{"compound": "NiSi(010) (clean surface, Pnma indexing, b = shortest axis)", "system": "surface Ni atom (bonded to 4 Si, and to S of the adsorbate; 0.2 Å above the adsorbate-free surface's top heavy atom; one of 2 alike) beside intact adsorbed H2S, coverage = 0.89/nm2", "method": "r2SCAN ΔSCF on r2SCAN+rVV10 geometries", "remark": "its lab check passed, but had no case like this; the thin slab distorts; the surface is metastable, as it has a lower form; at best metastable, as a reacted form is lower; a bond of the surface opens", "core-level Ni 2p3/2 binding-energy shift (relative to the substrate's own line) [eV]": -0.78, "initial-state part of the Ni 2p3/2 shift (relative to the substrate's own line) [eV]": -0.76, "final-state (screening) part of the Ni 2p3/2 shift (relative to the substrate's own line) [eV]": -0.02}